Calculated properties

formula; symmetry; system; experiment; method; remark; result
barium hafnium selenide BaHfSe3; P-1; -; -; DFT (PBEsol); -; "G_VRH 13.38 GPa; modulus of elasticity (Hill average) 35.67 GPa; isotropic Poisson ratio (VRH) 0.333; polycrystalline longitudinal elastic wave velocity vl 2.825 km s⁻¹; polycrystalline transverse sound velocity 1.413 km s⁻¹; Debye temperature derived from elastic moduli 156.6 K"
gamma-GaSe; R3m; +0.8% uniaxial strain along [11-20]; unstrained GaSe (γ, R3m): highest zone-centre phonon 307.4 cm⁻¹ (single crystal, 298 K, A1 mode, Raman scattering); PET-MAD-S 1.6+D3(BJ) (machine-learned potential); without LO-TO splitting; maximum zone-center phonon frequency (no LO-TO splitting) 303 cm^-1
Zn4SeS2Te; Cm; +3.6% uniaxial strain along [100]; -; DFT (PBEsol); -; volume 22 Å³/atom
low quartz (SiO2); -; +2% biaxial strain in the (0001) plane; -; Vashishta (force field); -; "strain energy 2.292 meV atom⁻¹; mean in-plane normal stress in the tension-positive convention 1.417 GPa"
2H delafossite AgAlO2; -; +1% uniaxial strain along [0001]; -; r2SCAN meta-GGA; -; "lowest zone-center optical phonon frequency (negative if imaginary) 52.37 cm^-1; average high-frequency dielectric constant 5.351; directionally averaged long-wavelength refractive index 2.313; birefringence (ne − no) -0.066"
In4SiGe3O14; R-3m; -; -; r2SCAN meta-GGA; -; ΔEf -2.0 eV atom⁻¹
PbVO2H; P4/mmm; on the lattice of BaVO2H; -; DFT (PBEsol); -; magnetic moment per atom 0.3 μ_B/atom
intermetallic La3Zn2Ga; Cmmm; -; -; HSE06 hybrid DFT; -; volume 27 Å³/atom
Hg2InAlF4; P1; -; -; HSE06 hybrid DFT; -; calculated Eg (direct) 0.941 eV
intermetallic NbCd2Ag; P4/mmm; -; -; mBEEF; -; "mean density of states in a window of roughly ±0.2 eV centred on EF 0.535 states/eV per atom; Fermi-surface average of vF 5.488 10⁵ m/s"
intermetallic Mo4CuPt3; Amm2; -; -; DFT (PBEsol); -; Debye temperature derived from elastic moduli 400.4 K
Li3H2F; P-3m1; -; -; DFT (PBEsol); -; conduction-band effective mass 0.49 m_e
calcium aluminum arsenide CaAlAs; I4/mmm; -; -; r2SCAN meta-GGA; -; ΔEf -0.7 eV atom⁻¹
intermetallic TiTa2Ru3; P4/mmm; -; -; r2SCAN+SOC; -; ΔEf -0.5 eV atom⁻¹
intermetallic TiRuNiZn; Pmmm; -; -; DFT (PBEsol); -; electrical resistivity at 300 K 14 uOhm cm
gold rhodium oxide AuRhO2; P6_3/mmc; -; -; N12; -; Debye temperature derived from elastic moduli 320.4 K